Calculated properties

RhAl$_{3}$ (P6$_{3}$/mmc, #194) was studied in r2SCAN+rVV10, where its heat of formation equals -0.68 eV atom⁻¹.
Within DFT (r2SCAN), CsRb$_{2}$P (Fm$\bar{3}$m, #225) is found to have a heat of formation of -0.27 eV atom⁻¹.
Within optB88-vdW, BiAlSb2S6 (R3m) (remark: doubtful: it includes the strain energy of another functional's geometry) is found to have a heat of formation of -0.57 eV atom⁻¹.
Nb$_{3}$CoMo$_{4}$ (P4/mmm, #123) was studied in MACE-MPA-0 (machine-learned potential), where its heat of formation equals 0.02 eV atom⁻¹.
Within DFT-PBEsol, MgCaZn3O5 (Imm2) is found to have a heat of formation of -1.97 eV atom⁻¹.
Within hybrid DFT (HSE06), Mg$_{2}$WRh$_{3}$ (P4/mmm, #123) (remark: doubtful: it includes the strain energy of another functional's geometry) is found to have a heat of formation of -0.45 eV atom⁻¹.
MgTiFe$_{4}$ (F$\bar{4}$3m, #216) was studied in hybrid DFT (HSE06) (remark: doubtful: it includes the strain energy of another functional's geometry), where its heat of formation equals 0.03 eV atom⁻¹.
ScBr$_{3}$ (R$\bar{3}$, #148) was studied in DFT (r2SCAN) (remark: doubtful: it includes the strain energy of another functional's geometry), where its heat of formation equals -2.11 eV atom⁻¹. Experimentally, it has a formation enthalpy of -743.6 kJ/mol (298 K).